crystal  symmetry  case  method  remark  result
oxygen interstitial near the heterointerface of an amorphous SiO$_{2}$ film on amorphous InGaZnO$_{4}$  -  depth of 3.7 Å in amorphous InGaZnO$_{4}$ from interface 1, 1 O neighbor(s) in charge state +2, 2 Ga and 1 In neighbor(s) in charge state -2, E$_{F}$ = E$_{VBM}$ of a-InGaZnO$_{4}$, referenced to molecular O$_{2}$  HSE06  one site in one model; the defect moves or rebonds away from this site; not checked against measurements  defect formation energy E$_{f}$ for q = 0 1.23 eV
a free-standing (111) film of 2 cation layers cut from polar orthorhombic (Pca21) HfO2  -  polar axis c, 1×2 cell, with 1 × (O²⁻ added on the positive face and O²⁻ taken off on the negative face) per 90 Å² cell, faces named by its polarization as cut  r2SCAN on r2SCAN+rVV10 geometries  not checked against measurements; the film left that phase as it relaxed, and what it became depends on the search  surface excess energy per unit area relative to the parent crystal, averaged over both sides 1.204 J/m2; energy above the bulk monoclinic (P21/c) polymorph 905.9 meV per cation; energy change relative to the bare film per pair of surface charges added (negative = favorable) -1.774 eV; vacuum level difference between the polar faces (positive minus negative) 0.03 eV
orthorhombic titanium disilicide  Cmcm  O atoms randomly occupying interstitial sites, 3.0 per 100 lattice sites, begun on the site that a later DFT search found  LDA on PBEsol geometries  -  Fermi-level DOS per atom 0.30 states/(eV atom)
the reaction Al(EtCp)Cl2* → Al(EtCp)Cl* + Cl* on Al-terminated Ni2Al3(10-11)  -  -  harmonic transition-state theory on r2SCAN+rVV10//rev-vdW-DF2  the same calculation in rev-vdW-DF2 missed its lab check on barriers  log10 k$_{fwd}$ (s⁻¹) at 200 °C 9.4; log10 k$_{fwd}$ (s⁻¹) at 300 °C 9.7; log10 k$_{fwd}$ (s⁻¹) at 400 °C 10.0; log10 of the reverse rate coefficient in s⁻¹ per surface site at 300 °C, for unit coverages of the reacting species 8.9; log10 of the reaction probability per incident gas molecule at 300 °C 0.0